First-principles data

- Mn7Ni5Al4(110) (P-43m, #215): r2SCAN meta-GGA surface energy 1.73 J/m2